Simulation summary

MnCoAs (100) (Pnma)
functional: r2SCAN
surface formation energy: 1.14 J m⁻²

NaSr2AlP3 (11-2) (C2/m)
functional: r2SCAN
surface formation energy: 0.76 J m⁻²

PtAg2 (P-3m1), (0001) surface
functional: r2SCAN
surface formation energy: 1.09 J m⁻²

Zr3TaSi2 (100) (Fmm2)
functional: r2SCAN
surface formation energy: 2.26 J m⁻²

LaAg2Bi2 (001) (P4/nmm)
functional: r2SCAN+rVV10
surface formation energy: 0.49 J m⁻²

Nb2Mn3Ni (10-11) (P6_3/mmc)
functional: r2SCAN
surface formation energy: 2.34 J m⁻²

As2Cl (20-3) (C2/m)
functional: r2SCAN+rVV10
surface formation energy: 0.16 J m⁻²

Ti5Pd4P4 (321) (I4/m)
functional: r2SCAN
surface formation energy: 1.64 J m⁻²

ZrCl4 (P2/c), (100) surface
functional: r2SCAN+rVV10
surface formation energy: 0.09 J m⁻²

Sc2NbNi9 (P63/mmc), (10-11) surface, no spin
functional: r2SCAN
surface formation energy: 2.38 J m⁻²

Ca2NiIrO6 (10-2) (P2_1/c)
functional: r2SCAN
surface formation energy: 1.30 J m⁻²

AcBi3S6 (100) (P2_1/m)
functional: r2SCAN+rVV10
surface formation energy: 0.46 J m⁻²

SrPdIn3 (100) (I4mm)
functional: r2SCAN
surface formation energy: 0.78 J m⁻²

Th2Mn2Co15 (21-31) (R-3m)
functional: r2SCAN
surface formation energy: 2.16 J m⁻²

calcium hydride (CaH2) (Fm-3m), (110) face
functional: r2SCAN
surface formation energy: 0.55 J m⁻²

Sr2Cu2CoO2S2 (112) (I4/mmm)
functional: r2SCAN
surface formation energy: 0.87 J m⁻²

B2 FeCo (100)
functional: r2SCAN
surface formation energy: 2.97 J m⁻²

kesterite AgCuZnSnSe4 (101)
functional: r2SCAN
surface formation energy: 0.34 J m⁻²

LiMnO4·3H2O (10-11) (P6_3mc), treated as non-magnetic
functional: r2SCAN+rVV10
remark: may be polar
surface formation energy: 0.39 J m⁻²

Mg2ZnAs2 (11-20) (P3m1)
functional: r2SCAN
surface formation energy: 0.76 J m⁻²

Ca5Sb3 (10-10) (P6_3/mcm)
functional: PBEsol
surface formation energy: 0.72 J m⁻²

Cu2Ga2Te3S (11-1) (C2)
functional: r2SCAN+rVV10
surface formation energy: 0.50 J m⁻²

silver gallium telluride (AgGaTe2) (I-42d), (102) face
functional: r2SCAN
surface formation energy: 0.31 J m⁻²

Ti10Al3Sb3 (010) (Fmm2)
functional: r2SCAN
surface formation energy: 1.71 J m⁻²